Simulation summary

[rev-vdW-DF2] subsurface interstitial O under the Si-terminated hexagonal MoSi₂(10-11) surface, 1.4 O/nm², most stable site at depth ≤ 2.15 Å (remark: a host atom moved far off its site): vibrational frequency of O in the fixed host (lowest of three modes) = 217 cm⁻¹, vibrational frequency of O in the fixed host (middle of three modes) = 321 cm⁻¹, vibrational frequency of O in the fixed host (highest of three modes) = 644 cm⁻¹
[DD-PBE0 on HSE06 geometries] hexagonal La₂O₃, defect pair of Al incorporated on the La sublattice and Y incorporated on the La sublattice (Al_La–Y_La), charge -1, spin 1/2, about Cs symmetry, nucleus: Al with 4 O at 1.78 to 1.82 Å, 1 Y at 3.19 Å and 2 La at 3.24 Å, part of the defect, 3.19 Å from the atom with the most spin: quadrupole coupling eQVzz/h of ²⁷Al = 8.85 MHz, net spin on the atom (in its Voronoi cell) = 0.004 electrons
[DFT (r2SCAN)] interstitial Cl in amorphous In-Zn oxide (In:Zn = 1:2), charge -1, as a chloride ion, with Cl bonded to Zn at 2.34 Å, Zn at 2.40 Å, Zn at 2.45 Å, In at 2.94 Å (remark: a learned potential made the glass; a lower form exists): highest harmonic wavenumber of the defect's atoms, with the host held = 250 cm-1, Bader charge of that Cl = -0.64 e
[r²SCAN ΔSCF on HSE06 geometries] a-ZrO₂/a-Al₂O₃ stack, Zr atom (bonded to 6 O at 2.04 to 2.35 Å; 2.3 Å from the defect's centre; 4.2 Å into the amorphous ZrO2 from the interface) at an O vacancy (charge 0; 5.6 Å into the amorphous ZrO2 from the interface) in a stack (remark: atoms' shifts narrowly missed their lab check; one small model of the interface): core-level Zr 3d binding-energy shift (relative to the same atom without the defect) = -1.45 eV
[DFT (LDA)] polar Pca2₁ phase of HfO₂ with 6.25 cat.% Ag and compensating vacancies on 4.69% of O sites, fully relaxed, one Hf₃₀Ag₂O₆₁ special quasirandom structure (SQS), single-domain, x_1 along the long axis and x_3 along P, with P referenced to fluorite (remark: not checked against measurements): elastic constant C44 = 57 GPa, elastic constant C55 = 65 GPa, elastic constant C66 = 89 GPa
[harmonic transition-state theory on RPBE//rev-vdW-DF2] SiBr₂* dissociation to SiBr* + Br* over Si-precovered, Si-terminated NbSi₂(10-12) (15.6 adatoms/nm²), slab cell with a surface area of 1.53 nm² (remark: the surface itself rearranges; an adsorbed state may be short-lived; the layer has a lower arrangement that the search missed; the layer is metastable): log10 of the forward rate constant in s⁻¹ (200 °C) = 6.5, log10 of the forward rate constant in s⁻¹ (300 °C) = 7.6, log10 of the forward rate constant in s⁻¹ (400 °C) = 8.4
[LAK ΔSCF on r²SCAN geometries] amorphous In-Ga-O with In:Ga = 1:5, Ga atom (with a share of the trapped electrons; neighbours O at 1.84, 1.86 and 1.92 Å; nearest metal Ga at 2.42 Å; 2.21 Å from the defect) at an O vacancy (charge 0; the missing O was bonded to 3 Ga; nearest metals Ga at 1.7 Å, Ga at 2.2 Å, Ga at 2.2 Å, Ga at 3.4 Å and Ga at 3.5 Å) (remark: not checked against measurements; a learned potential made the glass; includes a lasting rearrangement of the glass): core-level Ga 2p binding-energy shift (relative to its element's mean in the defect-free film) = -0.86 eV
[RPBE//r²SCAN+rVV10] β-Si₃N₄(10-10) with surface densities of 4.5 nm⁻² NH₂ and 4.5 nm⁻² NH, following replacement of 4.5 nm⁻² NH₂ with Br, reaction NH2(surface) + 1/2 Br2(g) → Br(surface) + 1/2 N2(g) + H2(g), 1.32 nm² slab cell (remark: not checked against measurements): mean reaction energy (from zero up to this coverage) = 0.32 eV
[hybrid DFT (HSE06)] an As vacancy near the interface of pseudomorphic In0.5Al0.5As on In0.5Ga0.5As(001), 2.2 Å into the In0.5Al0.5As from interface 1, at a site bonded to 2 Al + 2 In (remark: one site in one model; one charge is only metastable; the defect moves or rebonds away from this site; includes a wider rearrangement of the stack; not converged with the cell's size; this method missed its lab check): vertical level above valence band of In0.5Ga0.5As (charge -2 to -3) = 1.36 eV, relaxation energy after the vertical transition (charge -2 to -3) = 0.27 eV, vertical level above valence band of In0.5Ga0.5As (charge -3 to -2) = 0.84 eV, relaxation energy after the vertical transition (charge -3 to -2) = 0.25 eV, mass-weighted displacement ΔQ between the charge states (-2/-3) = 6.2 amu^½ Å
[RPBE] 3-atom Ru cluster on Ru(0001), with a full layer of H in fcc hollows, putative ground state, reactive adsorption included (remark: the same calculation in r2SCAN+rVV10 missed its lab check; it reacts with the surface, and a lower structure may well be missing): binding energy per atom against isolated adatoms (positive if bound) = 1.04 eV
[harmonic transition-state theory on r²SCAN+rVV10//rev-vdW-DF2] MoF₅(a) + H(a) → MoF₄(a) + HF(a) step on a β-Mo₂N(001) slab with both Mo and N in the terminating layer (remark: the same calculation in rev-vdW-DF2 missed its lab check on barriers; may include the slab's own magnetism; a lower minimum than the products' lies just after the saddle; the path's real top is probably higher; only an estimate, as no saddle converged): log10 of the backward rate constant in s⁻¹ (300 °C, per site at unit coverages) = 7.2
[r²SCAN+rVV10] α-cristobalite SiO2(101) with 4.9 single silanols per nm², band of the Si-O stretch of OH bonded to Ru and Si (one mode per cell) at the reacting site before the step O-Ru(EtCp)* + N2H4 → O-Ru(NHNH2)* + EtCpH (earlier: Ru(EtCp)(dmpd) binds at O-H and loses dmpd as Hdmpd; dmpd = 2,4-dimethylpentadienyl), 1.6 nm² cell: mean length of the stretching bonds = 1.658 Å, Cartesian force constant between the bond's two atoms (along the bond) = 21.2 eV/Å², share of the named motion in the band = 76 %
[LC-ωPBE-D3(BJ)/SMD//B3LYP-D4] the aqueous cleavage of the Si-O bond of SiH2(GeH3)-OH (a cluster model of SiGe) by H3PO4, 3 further explicit waters, etchant at 1 mol/L, direct path with no adduct (remark: this method missed its lab check): Gibbs energy of the reactant complex relative to the separated reactants (25 °C) = 23.4 kJ/mol, Gibbs energy of the transition state relative to the separated reactants (Si-O forms, Si-O breaks and 3 H transfers, 25 °C) = 64.6 kJ/mol, Gibbs energy of the product complex relative to the separated reactants (25 °C) = 6.0 kJ/mol
[DD-PBE0 on HSE06 geometries] w-AlN, defect pair of B incorporated on the Al sublattice and Ge incorporated on the Al sublattice (B_Al–Ge_Al), charge 0, spin 1/2, about C1 symmetry, nucleus: N with 1 B at 1.58 Å, 2 Al at 1.93 to 1.95 Å and 1 Ge at 2.08 Å, 2.08 Å from the atom with the most spin (remark: this charge is never the stable one): isotropic ¹⁴N hyperfine coupling a = 97.1 MHz, axial ¹⁴N hyperfine coupling b (A∥ = a + 2b) = 10.5 MHz, quadrupole coupling eQVzz/h of ¹⁴N = -1.15 MHz, net spin on the atom (in its Voronoi cell) = 0.212 electrons
[ωB97X-D3(BJ)] gaseous Mg(NEtMe)2⁻, doublet, anion of: bis(ethylmethylamido)magnesium: Hirshfeld charge on the Mg atom = 0.12 e, Hirshfeld charge on each ethylmethylamido ligand = -0.56 e, Hirshfeld spin population on the Mg atom = 0.80, Hirshfeld spin population on each ethylmethylamido ligand = 0.1
[PBEsol ΔSCF on HSE06 geometries] SiO₂ on 4H-SiC(0001) and (000-1), C atom (bonded to 3 Si at 1.84 to 1.90 Å and 1 Sb at 2.14 Å; bonded to the added Sb; 1.4 Å into the 4H-SiC from the interface at the Si face (0001) of 4H-SiC) at a Si dangling bond (backed by three C) with Sb in place of the Si (charge 0; 0.3 Å into the 4H-SiC from the interface at the Si face (0001) of 4H-SiC) in a stack (remark: atoms' shifts narrowly missed their lab check; one small model of the interface): core-level C 1s binding-energy shift (relative to the same atom without the defect) = -0.12 eV, initial-state part of the C 1s shift (relative to the same atom without the defect) = 0.07 eV, final-state (screening) part of the C 1s shift (relative to the same atom without the defect) = -0.19 eV
[CCSD(T)//ωB97X-D3(BJ)] the gas-phase dissociative ionization e⁻ + ZrF4(NCMe) → ZrF4⁺ + MeCN + 2 e⁻, NCMe: acetonitrile (remark: not checked against measurements): thermochemical threshold energy at 0 K = 14.90 eV
[one-shot HSE06 on r²SCAN+rVV10 orbitals and geometries] a free-standing (001) film of 6 cation layers cut from polar orthorhombic (Pca21) Hf0.5Zr0.5O2, polar axis c, Hf and Zr in alternate planes, 1×2 cell, with 2 × (OH⁻ added on the positive face and H⁺ added on the negative face), doped with 2 La for Hf and 1 O vacancy per 53 Å² cell, dopants in the outermost cation layer at the polarization's positive face (remark: the same calculation in r2SCAN+rVV10 missed its lab check; includes a lasting rearrangement of the host; includes a rearrangement of a face with the dopants in the middle): segregation energy from the film's middle (negative if favorable) = -0.838 eV per La
[ωB97M-V/SMD//B3LYP-D4 with 12 explicit outer waters] aqueous conversion of [WO₄]²⁻ to [WO₃(C₂H₄O₂)(H₂O)]²⁻ by uptake of one neutral C₂H₆O₂ molecule, ligand, in any protonation state: ethylene glycol (remark: not checked against measurements, and ωB97M-V/SMD's mean absolute error on binding constants is 2.5 log units): log10 of the equilibrium constant at 25 °C = -1.2, standard Gibbs energy of reaction at 25 °C = 6.6 kJ/mol
[r²SCAN+rVV10] (2×1)-reconstructed Ge(100) surface with one OH/H pair on every dimer and all OH on the same side of the row, etch step (*Ge)2(*GeH)Ge(OH) + HCl(g) → (*Ge)2GeCl(OH) + *GeH2 (HCl breaking the Ge-Ge dimer bond), at the Ge (initially O 1.80 Å, Ge 2.44/2.45/2.51 Å) where the 2.51 Å bond breaks, 1.28 nm² cell area (remark: not checked against measurements): reaction energy (from the separated reactants to the product) = -0.73 eV
[ωB97M-V/SMD//B3LYP-D4] cleavage of the Hf–O bond by aqueous F⁻ in the Hf(OH)₃-OHf(OH)₃ cluster model of HfO₂, extra explicit waters: 4, etchant: 1 M, path: new group binds to the metal first (remark: this method missed its lab check; the metal has fewer neighbors than in many solids, so may react far more easily than its film; the metal may hold too few waters; ωB97M-V's barriers on metals are below measured ones; forms with a further bridge, which can be much lower, were left out): Gibbs energy barrier at 25 °C (largest rise from the reactants or any minimum reached first) = 57.4 kJ/mol, log10 of the Eyring rate per bond in s⁻¹ (25 °C, 1 mol/L of etchant) = 2.7
[hybrid DFT (HSE06)] γ-InSe (space group R3m, rhombohedral), Au at an interstitial site (Auᵢ): distance from the Au atom to its nearest neighbour, Se (charge +1) = 2.41 Å
[rev-vdW-DF2] C₂H₆(a) → C₂H₅(a) + H(a) on the Rh(100) facet: C-H distance in the transition state (breaking bond) = 1.54 Å, magnitude of the transition state's imaginary frequency (rigid slab) = 789 cm-1, net Bader charge on the adsorbate in the transition state = -0.01 e, zero-point correction to the forward barrier = -0.13 eV
[dielectric-dependent range-separated hybrid r²SCAN] freestanding hexagonal BN monolayer with one B atom replaced by Sb and one H atom adsorbed next to it (remark: the conduction band edge is a weakly bound state; such values missed their lab check): transition level below conduction band (+1/0) = 4.96 eV, transition level below conduction band (0/-1) = 1.99 eV